We ran harmonic transition-state theory on optB88-vdW//rev-vdW-DF2 on the reaction Al(CH3CH(CH2)CH3)2(EtCp)* → Al(CH3CH(CH2)CH3)2* + (EtCp)* on Al/Co-terminated CoAl(110) (remark: the same calculation in rev-vdW-DF2 missed its lab check on barriers; the program warned about an electronic state) and found that its log10(k1/s⁻¹), forward step, T = 200 °C is 8.1, its log10(k1/s⁻¹), forward step, T = 300 °C is 9.0 and its log10(k1/s⁻¹), forward step, T = 400 °C is 9.7.
When the reaction NiCp(NO)* → Ni(NO)* + (Cp)* on Ni/Si-terminated NiSi(111) is calculated with harmonic transition-state theory on r2SCAN+rVV10//rev-vdW-DF2 (remark: the same calculation in rev-vdW-DF2 missed its lab check on barriers; DFT didn't follow the whole path), the log10(k1/s⁻¹), forward step, T = 200 °C is -0.2, the log10(k1/s⁻¹), forward step, T = 300 °C is 2.0, the log10(k1/s⁻¹), forward step, T = 400 °C is 3.6, the lg(k_rev/s⁻¹) at 300 °C, site-normalised, unit coverages is -2.4 and the log10 of the reactive sticking coefficient at 300 °C is 0.0.
When the reaction Ti(CH3)2Cp2* → Ti(CH2)(CH3)Cp2* + H* on Si-terminated TiSi(210) (axes b < c < a) is calculated with harmonic transition-state theory on optB88-vdW//rev-vdW-DF2 (remark: the same calculation in rev-vdW-DF2 missed its lab check on barriers; the barrier may be too low, as DFT didn't follow the whole path), the log10(k1/s⁻¹), forward step, T = 200 °C is 2.7, the log10(k1/s⁻¹), forward step, T = 300 °C is 4.4, the log10(k1/s⁻¹), forward step, T = 400 °C is 5.6, the lg(k_rev/s⁻¹) at 300 °C, site-normalised, unit coverages is 2.3 and the log10 of the reactive sticking coefficient at 300 °C is -3.4.
When the CH₃N(CH)CHCN(CH₃)CH₃* + O* → CH₃N(CH)CHCN(CH₂)CH₃* + OH* step on the (0001) surface of Co is calculated with harmonic transition-state theory on rev-vdW-DF2 (remark: this method missed its lab check on barriers), the log10 of the forward rate constant in s⁻¹ at 200 °C, per site at unit coverages is 0.5, the log10 of the forward rate constant in s⁻¹ at 300 °C, per site at unit coverages is 2.6, the log10 of the forward rate constant in s⁻¹ at 400 °C, per site at unit coverages is 4.2 and the lg(k_rev/s⁻¹) at 300 °C, site-normalised, unit coverages is 3.4.
We ran harmonic transition-state theory on RPBE//rev-vdW-DF2 on H₂O(a) → OH(a) + H(a) on the Cu(111) facet and found that its log10(k1/s⁻¹), forward step, T = 200 °C is -1.0, its log10(k1/s⁻¹), forward step, T = 300 °C is 1.3, its log10(k1/s⁻¹), forward step, T = 400 °C is 3.0, its lg(k_rev/s⁻¹) at 300 °C, site-normalised, unit coverages is 5.0 and its log10 of the reactive sticking coefficient at 300 °C is -13.8.
We ran harmonic transition-state theory on optB88-vdW//rev-vdW-DF2 on the reaction CH3C(CH3)O* → CH3C(CH2)O* + H* on Mo(110) (remark: the same calculation in rev-vdW-DF2 missed its lab check on barriers) and found that its log10(k1/s⁻¹), forward step, T = 200 °C is 8.6, its log10(k1/s⁻¹), forward step, T = 300 °C is 9.4, its log10(k1/s⁻¹), forward step, T = 400 °C is 9.9, its lg(k_rev/s⁻¹) at 300 °C, site-normalised, unit coverages is 3.7 and its log10 of the reactive sticking coefficient at 300 °C is 0.0.
We ran harmonic transition-state theory on r2SCAN+rVV10//rev-vdW-DF2 on the reaction Al(CH3)* + H* → Al* + CH4* on Al/Sc-terminated Al3Sc(111) (remark: the same calculation in rev-vdW-DF2 missed its lab check on barriers) and found that its log10 of the forward rate constant in s⁻¹ at 200 °C, per site at unit coverages is -9.2, its log10 of the forward rate constant in s⁻¹ at 300 °C, per site at unit coverages is -5.3, its log10 of the forward rate constant in s⁻¹ at 400 °C, per site at unit coverages is -2.5 and its lg(k_rev/s⁻¹) at 300 °C, site-normalised, unit coverages is -2.8.
When the reaction Ru(tmm)(CO)3* → Ru(CH2C(CH)CH2)(CO)3* + H* on Ru(10-15) (tmm: trimethylenemethane) is calculated with harmonic transition-state theory on r2SCAN+rVV10//rev-vdW-DF2 (remark: the same calculation in rev-vdW-DF2 missed its lab check on barriers; it probably has a faster way to split), the log10(k1/s⁻¹), forward step, T = 200 °C is 7.3, the log10(k1/s⁻¹), forward step, T = 300 °C is 8.4, the log10(k1/s⁻¹), forward step, T = 400 °C is 9.2, the lg(k_rev/s⁻¹) at 300 °C, site-normalised, unit coverages is 0.8 and the log10 of the reactive sticking coefficient at 300 °C is 0.0.